First-principles data

| Formula | Space group | System | Method | Remark | Isotropic hf interaction constant a of ⁶⁹Ga [MHz] | Anisotropic part (A∥ − a$_{iso}$)/2 of the ⁶⁹Ga hyperfine interaction [MHz] |
|---|---|---|---|---|---|---|
| GaN | - | ruthenium at the gallium position (Ru$_\text{Ga}$), charge +2, spin 1/2, about Cs symmetry, nucleus: Ga with 4 N at 1.92 to 2.05 Å, 3.24 Å from the atom with the most spin, mean of 2 alike | r2SCAN on HSE06 geometries | the isotropic part lacks core polarization; in a test radical the isotropic part was over 25% off the all-electron value | 38.9 | 7.26 |
| β-Ga2O3 | C2/m | Mg on Ga's site next to S on O's site, charge 0, spin 1/2, on the O site with 3 Ga at a mean 1.91 Å and the Ga site with 6 O at a mean 2.00 Å, about C1 symmetry, nucleus: Ga with 3 O at 1.81 to 1.83 Å and 1 S at 2.21 Å, 2.21 Å from the atom with the most spin | r2SCAN on HSE06 geometries | this charge is never the stable one; the isotropic part lacks core polarization; in a test radical the isotropic part was over 25% off the all-electron value | -53.6 | -2.22 |